We ran DFT (PBEsol) on ZrSi4C2Ge3 (space group Imm2) and found that its DOS near E_F (about ±0.2 eV) is 0.301 states/eV per atom, its VRH shear modulus G is 45.43 GPa, its isotropic Young's modulus in the Voigt–Reuss–Hill (VRH) scheme is 120.2 GPa, its ν (Hill average) is 0.323, its polycrystalline longitudinal sound velocity is 6.269 km/s and its transverse acoustic velocity v_T in polycrystalline form is 3.207 km/s.
When YPtGe3 (space group I4mm, no. 107) is calculated with DFT (PBEsol), the E_form is -0.63 eV per atom.